Simulation summary

Q: What does r2SCAN+rVV10 give for the (10-1) surface of TeBrCl (space group P21/c)?
A: The surface energy is 0.18 J/m2.

Task: estimate the r2SCAN+rVV10 result for the (001) face of tetragonal ScAsTe (space group P4/nmm).
Answer: surface energy 0.36 J/m2

Q: What does r²SCAN give for the (010) face of orthorhombic Co₃Mn₂Si (space group Cmmm)?
A: The surface energy is 2.05 J/m2.

Task: estimate the r2SCAN+rVV10 result for the (011) face of monoclinic CaBaP₄O₁₂ (space group P2₁/c) (remark: perhaps lowered by a distortion).
Answer: surface energy 0.70 J/m2

Q: What does r2SCAN+rVV10 give for the (111) face of sulvanite-type NbCu₃S₄ (remark: may be polar)?
A: The surface energy is 0.82 J/m2.

Task: estimate the r²SCAN result for the (20-23) surface of HfCuGa (space group P63mc).
Answer: surface energy 2.07 J/m2

Q: What does r²SCAN give for the (100) face of triclinic BiLi₂Te₃ (space group P-1)?
A: The surface energy is 0.18 J/m2.

Task: estimate the r²SCAN result for the (001) face of tetragonal ZnCo₂Zr₃ (space group P4/mmm).
Answer: surface energy 1.86 J/m2

Q: What does r²SCAN give for the (0001) surface of NiPd (space group R-3m)?
A: The surface energy is 1.78 J/m2.

Task: estimate the r2SCAN+rVV10 result for the (01-15) face of rhombohedral H₃OI (space group R3m).
Answer: surface energy 0.18 J/m2

Q: What does r²SCAN give for the (001) surface of CaLaAlO4 (space group I4mm) (remark: may be polar)?
A: The surface energy is 1.26 J/m2.

Q: What does r2SCAN+rVV10 give for the (111) face of orthorhombic NaLaC₂O₆ (space group Pmc2₁)?
A: The surface energy is 0.90 J/m2.